First-principles data

At the GGA-PBEsol level, ordered AlP0.5Sb0.5 (010) [Pmc21] (14.2 Å film) shows an electron affinity of 4.21 eV.

According to OFR2, NiAl6 [R-3] has a density of states within about 0.4 eV of the Fermi level of 0.369 states/eV per atom.

At the BEEF-vdW level, a Re_Mn center in MnAu5Al [P4/mmm] (1 in 4) (remark: doubtful) shows a net spin moment of the cell of 2.405 μB.

At the r²SCAN level, a neutral H interstitial in CrZrCN [R3m] (28-atom cell) (remark: not the ground state) shows a density of states within about 0.4 eV of the Fermi level of 0.203 states/eV per atom, a spin polarisation near the Fermi level of 36.68 %, a net spin moment of the cell of 19.27 μB and a largest spin moment on one atom of 2.543 μB.

According to r²SCAN, LaBi2Sb2 (100) [Cmcm] (4.5 Å film) has a density of states within about 0.2 eV of the Fermi level of 0.291 states/eV per atom.

At the PBEsol+D3 level, Ag2CdSiS2Se2 [Fmm2] shows a hole mass (harmonic mean over directions) of 0.667 m_e.

According to PET-MAD-S 1.6 (machine-learned potential), a Sb_Sn center (site 1 of 3) in Sn3PtS4Se4 [P3m1] (1 in 9) (remark: doubtful: it includes the strain energy of another functional's geometry) has a substitution energy of 0.73 eV.

According to DFT-LDA, the (001) surface of Bi2O2S [Pnnm] (7.6 Å film) (remark: doubtful: it includes the strain energy of another functional's geometry) has a surface energy of 0.75 J/m².